Compound & System & Functional & Remark & C_Q (e²qQ/h) of ⁶⁷Zn [MHz] & Asymmetry parameter η of the electric field gradient tensor \\
\hline
a-InGaZnO (In:Ga:Zn = 1:3:2) & Zn atom (bonded to 4 O; 2.67 Å from the defect) at interstitial H (charge +1; as a hydroxyl; nearest metals Ga at 2.3 Å, Zn at 2.4 Å, Zn at 2.5 Å, Zn at 2.7 Å and Ga at 2.9 Å) & r²SCAN & such values missed their lab check; a learned potential made the glass; includes a lasting rearrangement of the glass & 31.7 & 0.71 \\